DFT results

Crystal & Case & Theory & Ionization energy [eV] \\
\hline
hafnium oxide & (101) film, about 9 Å thick & PBEsol & 6.8 \\